Simulation summary

| Compound | Symmetry | Theory | Nearest neighbours (Ce–O) [Å] | Nearest neighbours (Na–O) [Å] |
|---|---|---|---|---|
| Na5CeO5 | C2/m | r2SCAN | 2.18 | 2.26 |